DFT results

PbGe₂Br₆ (No. 12)
functional: r2SCAN+rVV10
remark: without LO-TO splitting
top zone-centre optical mode: 179 1/cm

hcp Re (No. 194)
functional: SG4
DOS within ~0.4 eV of E_F: 0.843 states/eV per atom

Rb₂NaIrCl₆ (No. 87)
functional: PET-MAD-S 1.6 (machine-learned potential)
isotropic shear modulus μ (Hill approximation): 16.11 GPa
VRH-averaged elastic modulus E: 40.37 GPa
C11: 48.21 GPa
C12: 20.83 GPa
C13: 13.31 GPa
C33: 54.27 GPa

InAlPBi (P-4m2)
functional: PBEsol+D3(BJ)
theoretical band gap: 0.0 eV